DFT-r2SCAN gives the (110) RbNbS3 surface (Cmc2_1) (12.2 Å thick film) a computed lowest direct bandgap of 0.498 eV.